{"compound": "NaSbP2S6", "space_group": "P21", "method": "hybrid DFT (HSE06)", "calculated energy gap [eV]": 3.05}
{"compound": "PdAu2", "space_group": "C2/m", "method": "linear response in r2SCAN", "λ_ep (r2SCAN)": 0.11}
{"compound": "YPd2Ga", "space_group": "Pnma", "method": "DFT (r2SCAN)", "majority-minus-minority spin polarisation of the current [%]": 0.0, "lowest plasma frequency ω_p along any direction [eV]": 2.88, "largest principal plasma frequency [eV]": 4.37, "resistivity–mean free path product [10⁻¹⁶ Ω m²]": 17.0, "ρ × λ (best axis) [10⁻¹⁶ Ω m²]": 11.4, "(ρλ)_max (worst axis) [10⁻¹⁶ Ω m²]": 22.8}
{"compound": "Rb2NiCl6", "space_group": "I4/mmm", "method": "r2SCAN+rVV10", "calculated Kane energy E_P of the lowest direct interband transition [eV]": 3.05, "calculated offset of the absorption edge above E_g [eV]": 0.08}
{"compound": "hexagonal antiperovskite Ba3SbN", "space_group": "P63/mmc", "method": "DFT (r2SCAN)", "density [g/cm^3]": 5.46, "energy relative to competing phases [meV per atom]": -135, "cohesive energy per atom [eV atom⁻¹]": 3.78}
{"compound": "SbTe", "space_group": "P-3m1", "method": "r2SCAN+rVV10", "−ε_1/ε_2 at 633 nm": 0.14, "R at 633 nm [%]": 71, "luminous transmittance in daylight (10 nm film) [%]": 8, "variation of reflectance R with polarisation at 633 nm [points]": 3, "mean imaginary relative permittivity ε″ due to interband transitions in the 800–2500 nm range": 39.5, "average 700–1350 nm optical absorption per particle volume for a small spherical nanoparticle in water [μm² per μm³]": 1.7}
{"compound": "Mo3B2", "space_group": "Cmmm", "method": "DFT (PBEsol)", "average volume per atom [Å³ per atom]": 11.2}
{"compound": "LiY2MgRh8", "space_group": "P-4m2", "method": "DFT (r2SCAN)", "density [g/cm^3]": 8.60, "energy relative to competing phases [meV per atom]": 10, "cohesive energy per atom [eV atom⁻¹]": 5.08, "electronic DOS g(E_F) [per eV per atom]": 0.84}